{"formula": "rhombohedral Hg3ZnSe2Te2", "sg": "R3m, no. 160", "xc": "MACE-MPA-0 (machine-learned potential)", "bulk modulus B [GPa]": 39}
{"formula": "hexagonal Nb4GaC3", "sg": "P63/mmc, no. 194", "xc": "PBEsol", "bulk modulus B [GPa]": 235}
{"formula": "orthorhombic ZrPd2Cu", "sg": "Pmmn, no. 59", "xc": "PBEsol", "bulk modulus B [GPa]": 178}
{"formula": "MnHgTe2", "sg": "R-3m", "xc": "PBEsol", "bulk modulus B [GPa]": 37}